Simulation summary

Crystal & Space group & System & Method & Remark & Energy per atom relative to the bulk crystal at 0 K [eV per atom] & Energy relative to bulk, normalised to the nominal surface area (T = 0 K) [J m-2] \\
\hline
Cu$_{3}$Al & #59 & freestanding 0.89-nm-thick (001)-oriented thin film, with the a axis shorter than b, 8 atomic layers, both faces Al/Cu-terminated and cut 0.77 Å above the next Cu layer & RPBE on rescaled r²SCAN geometries & not checked against measurements & 0.195 & 1.11 \\
CoAl & #221 & free-standing wire, 2.11 nm across and running along [100],, 88 atoms per repeat, as Al44Co44 & RPBE on rescaled PBEsol geometries & not checked against measurements & 0.314 & 2.28 \\
TiN & Fm-3m & free-standing 1.26 nm diameter [111] nanowire, 96 atoms per repeat, as Ti48N48 & RPBE on rescaled r²SCAN geometries & not checked against measurements & 0.462 & 2.41 \\
Ir & #225 & freestanding 5.12-nm-thick (111)-oriented thin film, 23 atomic layers & RPBE on rescaled r²SCAN geometries & not checked against measurements & 0.074 & 2.08 \\